Simulation summary

## SrBe₃O₄ (P6̄2c), Li_Be center, Wyckoff 4f, x = 1/3, y = 2/3, z = 0.57
r²SCAN with HSE06 band edges results
remark: further charges may be stable
emission width at 300 K (electron capture at charge 0): 0.81 eV

## VTe₄ (P4/mcc), (1 1 0) surface, Te termination above Te and V, from the bulk band edges
hybrid DFT (HSE06) results
electron affinity: 4.32 eV